Al2BN3 (space group Cmc21, orthorhombic) by DFT-PBEsol -> average electronic part of the relative permittivity 4.763, long-wavelength index of refraction (isotropic average) 2.182
ordered Sn1.5Si1.5N4 (space group P-6, hexagonal), S_N (next to 3 Si), 1 in 16 by DFT-PBEsol (remark: doubtful) -> total spin moment per cell 0.141 μB, maximum spin magnetic moment on a single atom 0.009 μB
Ruddlesden-Popper ZrBa2O4 (space group I4/mmm, tetragonal), Hf_Zr, 1 in 5 by MACE-MPA-0 (machine-learned potential) -> energy of substitution -0.74 eV
In2CS (space group P3m1) by PET-MAD-S 1.6 (machine-learned potential) -> softest optical mode frequency at q = 0 (negative if unstable) 71.56 cm⁻¹
Ga2CO (space group P3m1), (11-20) surface, 8.3 Å film by DFT-PBEsol -> specific surface energy 1.21 J/m^2
ZrTiC2 (space group R-3m), (11-20) surface, 8.0 Å film by PET-OMAD-S (machine-learned potential) -> specific surface energy 3.51 J/m^2
GaSb, (110) film, about 11 Å thick, with P for the outermost Sb by PBE0@PBE -> conduction band minimum below the vacuum level 4.10 eV
NbTi2N3(001) (space group I4/mmm, tetragonal), 19.2 Å film by PET-OMat-S (machine-learned potential) -> specific surface energy 1.17 J/m^2
AlGaInN3 (space group P3m1, trigonal) by PET-OMAD-S (machine-learned potential) -> softest optical mode frequency at q = 0 (negative if unstable) 86.63 cm⁻¹
CoMgO2 (space group Pmn21, orthorhombic), Co_Mg^0, 32-atom cell by DFT-PBE (remark: not the ground state) -> mean outward displacement of first-shell atoms from the defect site 0.005 angstrom, largest atomic shift in the host crystal 0.037 angstrom
Li2CaSiO4 (space group I-42m), (100) surface, 12.6 Å film by rVV10 (remark: doubtful: it includes the strain energy of another functional's geometry) -> specific surface energy 1.29 J/m^2
orthorhombic MgSiN2 by PBE+D3 (remark: doubtful: it includes the strain energy of another functional's geometry) -> E_f -1.40 eV/atom
WGe2 (space group I4/mmm, tetragonal) by DFT-PBEsol -> E_f -0.04 eV/atom
MoTa, (010) film, about 14 Å thick ({110} on the underlying cubic axes), with Nb for the outermost Ta by DFT-PBE -> average DOS within approximately ±0.2 eV of the Fermi level 0.765 states/eV per atom
ordered In0.25Al0.625Ga0.125 (space group Fmmm, orthorhombic) by PET-OMat-S (machine-learned potential) -> E_f 0.12 eV/atom
CdHgS2 (space group R3m) by PBE0@PBE -> calculated lowest direct band-gap energy E_dir 1.595 eV